Formula, Space group, System, Method, Remark, Result
orthorhombic SrCdGeS4, Ama2, (110) surface, r²SCAN+rVV10, -, EA (semi-local DFT) 3.83 eV; ionization potential (semilocal DFT) 6.47 eV
monoclinic TiSi2O6, C2/c, -, r2SCAN, -, ε∞ (r2SCAN) 3.39
scheelite-type CaMoO4, -, -, "the study of doping limits (r²SCAN, against HSE06's band edges)", -, n-type doping limit below the conduction band minimum -0.37 eV; p-type doping limit relative to the valence band maximum 1.25 eV
Zr4AlC3, P63/mmc, -, PBEsol, -, B0 165 GPa
tetragonal thorium copper germanide ThCu2Ge2, I4/mmm, (116) surface, r2SCAN, -, WF 3.90 eV
orthorhombic ZnPbAsP, I2_12_12_1, -, r2SCAN, -, cell volume per atom 25.2 Å³ per atom
Sc3Cu2Ag, P4/mmm, (001) surface, r²SCAN+rVV10, -, surface energy 1.55 J/m²
cubic iridium zinc silicide Ir2ZnSi, Fm-3m, -, r2SCAN, -, volumetric mass density 15.15 g cm⁻³; energy above the lowest-energy combination of other phases 103 meV atom⁻¹; cohesive energy of the solid 5.53 eV per atom; total density of states (TDOS) at EF 0.31 per eV per atom
monoclinic sodium silver oxide Na5AgO4, C2/m, -, HSE06, -, calculated direct band gap 2.84 eV
tetragonal neodymium zirconium antimonide NdZrSb, I4/mmm, -, r²SCAN+rVV10, -, cell volume per atom 26.7 Å³ per atom
tetragonal cadmium tin selenide Cd2SnSe4, I-4, -, r²SCAN+rVV10, -, volumetric mass density 5.55 g cm⁻³; energy above the lowest-energy combination of other phases 13 meV atom⁻¹; cohesive energy of the solid 3.01 eV per atom
SrSc2Te4, Pnma, (100) surface, r²SCAN+rVV10, -, surface energy 0.53 J/m²
monoclinic silver tin antimonide AgSn2Sb3, Cc, -, r²SCAN+rVV10, -, E_form of the lowest-energy stoichiometric antisite pair 0.52 eV
tetragonal potassium barium tin telluride K2BaSnTe4, I-42m, -, HSE06, -, cell volume per atom 38.4 Å³ per atom
monoclinic zirconium tin oxide ZrSnO4, P2/c, -, r²SCAN0, -, net magnetization 0.00 μB/atom
hexagonal scandium vanadium germanide ScV6Ge6, P6/mmm, -, r2SCAN, -, cell volume per atom 15.0 Å³ per atom
tetragonal ruthenium oxide RuO2, P4_2/mnm, "(110) surface, slab: large", RPBE, -, RPBE adsorption energy of H -1.01 eV
IrPt, R-3m, -, r2SCAN, -, cell volume per atom 14.7 Å³ per atom
SrCaSi, Pnma, (001) surface, r2SCAN, "on (001), next to Ca, Si and Sr", "E_ads(dissociated H2, adjacent fragments, r2SCAN) -1.16 eV"
Ba6Ca7, C2/m, -, PBEsol, -, G-modulus 6 GPa; Young's modulus (Y) 16 GPa
tetragonal zirconium niobium telluride Zr4NbTe4, I4/m, -, r²SCAN+rVV10, -, volumetric mass density 7.29 g cm⁻³; energy above the lowest-energy combination of other phases 12 meV atom⁻¹; cohesive energy of the solid 5.47 eV per atom; total density of states (TDOS) at EF 0.45 per eV per atom
orthorhombic calcium tungsten oxide CaW2O6, Imma, nonmagnetic calculation, HSE06, -, volumetric mass density 7.22 g cm⁻³
GdVO4, I41/amd, neutral V vacancy, r²SCAN+U, -, change in net magnetic moment per vacancy 1 μ_B
orthorhombic intermetallic Pt5In2, Cccm, -, r2SCAN, -, volumetric mass density 16.75 g cm⁻³; energy above the lowest-energy combination of other phases 48 meV atom⁻¹; cohesive energy of the solid 5.16 eV per atom; total density of states (TDOS) at EF 0.43 per eV per atom